First-principles data

| compound | space group | functional | calculated E_g^dir [eV] | calculated energy gap including spin-orbit interaction [eV] |
|---|---|---|---|---|
| BaCuAlP2 | Cmme | hybrid DFT (HSE06) | 1.30 | 0.86 |